Computed values

formula, symmetry, functional, lowest Γ-point phonon frequency excluding acoustic modes (imaginary reported as negative) [1/cm]
Ag2CdGeSe4, I-4, DFT-PBEsol, 18.85